Calculated properties

We ran HSE06 on TiNa2TeO6 (space group #146) and found that its magnetic moment is 0.00 μ_B/atom.